compound & symmetry & case & theory & remark & result \\
\hline
AlNbO$_{4}$ (aluminium niobate) & Imm2 & +3% biaxial strain parallel to (001), zero out-of-plane strain & GLLB-SC & doubtful & electron effective mass m* 1.99 m0 \\
Li$_{4}$Br$_{3}$Cl & Pm$\bar{3}$m & - & DFT-PBEsol & - & orientationally averaged effective hole mass (harmonic average) 1.075 m0 \\